First-principles data

bare Mo(110) slab, surface Mo atom (bonded to 10 Mo, and to C and W of the adsorbate; level with the adsorbate-free surface's top heavy atom) beside the adsorbed product of the step W(CO)6 → W(CO)5* + CO*, coverage = 0.89/nm2 by r²SCAN+rVV10 (remark: the product may have lower forms) -> minimum Mo–Mo bond length 2.61 Å, upper end of the Mo–Mo bond-length range 3.40 Å, interatomic distance of the Mo-C bond (substrate to adsorbate) 2.25 Å, interatomic distance of the Mo-W bond (substrate to adsorbate) 2.74 Å